Computed values

In3Zr3Mg2 [C222] was studied in vdW-DF2 (remark: doubtful: the cell and its end members may not have kept one structure), where its energy of mixing ΔE_mix (reference states: MgZr3 and MgIn3, both in space group I4/mmm) equals 1.162 meV per atom.